Simulation summary

Within hybrid DFT (HSE06), W2AlGaS8 (Cm) is found to have a volume of 19 Å³ per atom.